Calculated properties

Crystal, Space group, Method, Elastic stiffness coefficient c44 [GPa], Isotropic Poisson ratio (VRH), Longitudinal sound speed in the polycrystalline material [km/s], Aggregate shear-wave velocity VS [km/s], Elastic Debye temperature θD [K]
ZnGePAs, "R3m, rhombohedral", PET-OMAD-S (machine-learned potential), 29.13, 0.275, 4.859, 2.707, 324.5
BeHgGeSe4, "I-4, tetragonal", SevenNet-0 (machine-learned potential), 20.91, 0.298, 3.050, 1.635, 185.5
Ti4GeC2P, "P-6m2, hexagonal", PET-OMAD-S (machine-learned potential), 150.0, 0.231, 7.709, 4.560, 646.1
LaTiO, P4/nmm, MACE-MPA-0 (machine-learned potential), 37.13, 0.318, 5.047, 2.609, 333.9